Formula; Symmetry; System; Functional; Result
K2HfF4BrCl; Cm; at 6 gigapascals; r2SCAN meta-GGA; "lowest optical phonon frequency at Γ (imaginary shown as negative) 61.99 cm⁻¹; average electronic part of the relative permittivity 2.671; zero-frequency electronic refractive index (directional average) 1.634"
BaSi2; P4332; -1.2% biaxial strain in the (001) plane; PBEsol+D3(BJ)-ATM+SOC; lowest optical phonon frequency at Γ (imaginary shown as negative) 59.50 cm⁻¹
Sn3GeSi6; R3m; under +3.38% shear between [0001] and [11-20]; r2SCAN meta-GGA; lowest optical phonon frequency at Γ (imaginary shown as negative) 42.34 cm⁻¹
GeBi2SeTe3; R3m; (11-20)-plane biaxial strain: +2.4%; r2SCAN+rVV10; lowest optical phonon frequency at Γ (imaginary shown as negative) 24.95 cm⁻¹
LuAu2GaS4; I-4; -; r2SCAN+D4; lowest optical phonon frequency at Γ (imaginary shown as negative) -42.59 cm⁻¹
MgCaZn3O5; Imm2; -; DFT (PBEsol); "lowest optical phonon frequency at Γ (imaginary shown as negative) 69.60 cm⁻¹; average electronic part of the relative permittivity 4.194; zero-frequency electronic refractive index (directional average) 2.048"
AlTlSb2; I-42d; -; DFT (PBEsol); lowest optical phonon frequency at Γ (imaginary shown as negative) 29.93 cm⁻¹
ScSnIO6; P312; +1.2% biaxial strain in the (0001) plane; r2SCAN meta-GGA; "lowest optical phonon frequency at Γ (imaginary shown as negative) 45.32 cm⁻¹; average electronic part of the relative permittivity 4.976; zero-frequency electronic refractive index (directional average) 2.231"
NiZrF6; Fm-3m; +0.75% biaxial strain in the (001) plane; r2SCAN meta-GGA; lowest optical phonon frequency at Γ (imaginary shown as negative) 12.78 cm⁻¹
TiNbNi2Zn2; P-3m1; +2% uniaxial strain along [1-100]; PET-OMat-S (machine-learned potential); lowest optical phonon frequency at Γ (imaginary shown as negative) 89.78 cm⁻¹
BiPO4; Cmcm; at 4 gigapascals; r2SCAN meta-GGA; "lowest optical phonon frequency at Γ (imaginary shown as negative) -33.24 cm⁻¹; average electronic part of the relative permittivity 4.006; zero-frequency electronic refractive index (directional average) 2.001"
Cd4BeSeTe4; I-4m2; -; r2SCAN meta-GGA; lowest optical phonon frequency at Γ (imaginary shown as negative) 28.70 cm⁻¹